Crystal, Space group, System, Theory, Result
Sr2Pt2Cd, Immm, "(100) surface, film thickness 4.5 Å", r²SCAN, density of states within about 0.2 eV of the Fermi level 0.332 states/eV per atom
CdSnS3, R3m, -, PBE+D3(BJ), density of states within about 0.2 eV of the Fermi level 0.241 states/eV per atom
roquesite (CuInS2), -, "(110) surface, film thickness 5.9 Å", GGA-PBE, surface energy 0.39 J/m2
Re3Ni, -, "(0001) film, about 9 Å thick, with Co for the outermost Ni", GGA-PBE, density of states within about 0.2 eV of the Fermi level 0.978 states/eV per atom; spin polarisation near the Fermi level -18.62 %; largest spin moment on one atom 0.407 μB